Calculated properties

- Ba/W co-doped tetragonal HfO2 (P42/nmc) with 6.25% Ba and 6.25% W on the cation sites, unstressed, disorder represented by a single Hf28Ba2W2O64 quasirandom cell: r2SCAN+rVV10 (remark: the tetragonal cell is distorted, and is tetragonal only on average) average QTAIM atomic charge of Ba 1.54 e, average QTAIM atomic charge of Hf 2.73 e, average QTAIM atomic charge of W 3.09 e, average QTAIM atomic charge of O -1.34 e